GaMe3 adsorbed on hydroxylated bixbyite Y2O3(111), with 3.1 bridging OH per nm², coverage 0.52 per nm², intact by r2SCAN+rVV10 -> shortest bond from adsorbate C to surface Y 2.88 Å, shortest bond from adsorbate Ga to surface O 1.94 Å, largest change in Ga-C bond length on adsorption 0.093 Å